At the r2SCAN on r2SCAN+rVV10 geometries level, one H2O molecule in amorphous hydrogenated carbon (a-C:H) containing 36 at.% hydrogen (C₉₆H₅₄ model) (deepest energy well in a single cell, centered 2.55 Å from the closest atom of the undisturbed matrix, with a closest H–H contact of 2.18 Å) (remark: not checked against measurements; the glass is a bond-switching model; for the intact gas, which may also react with the glass) shows a dissolution energy (referenced to the free gas, negative if favorable) of -0.38 eV.

At the a collision-limit estimate on ωB97M-V//PBE0-D3(BJ) level, the gas-phase reaction Sn(NEt2)4 → Sn(NEt2)3 + NEt2 (remark: not checked against measurements) shows a log10 of an upper bound on the high-pressure rate constant in s⁻¹ at 200 °C of -5.5, a log10 of an upper bound on the high-pressure rate constant in s⁻¹ at 300 °C of -0.9 and a log10 of an upper bound on the high-pressure rate constant in s⁻¹ at 400 °C of 2.4.

At the rev-vdW-DF2//r2SCAN+rVV10 level, the reaction BH3(g) → BH2* + H* (dissociative adsorption) at the two atoms of one dimer (bare Ge and bare Ge) on clean 2×1 Si(001) with all top-layer sites occupied by germanium (2.36 nm² surface cell) (remark: not checked against measurements) shows a precursor-state adsorption energy before reaction (negative = bound) of -1.27 eV and an energy of the product relative to the separated reactants of -1.27 eV.

According to RPBE//rev-vdW-DF2, CH₃C(CH₂)OH* → CH₃C(CH)OH* + H* on Ru/Si-terminated RuSi(110) with the CsCl structure has an intrinsic activation energy of the surface step, from the adsorbed reactant of 1.21 eV and a transition-state energy relative to the gas-phase reactant of 1.21 eV.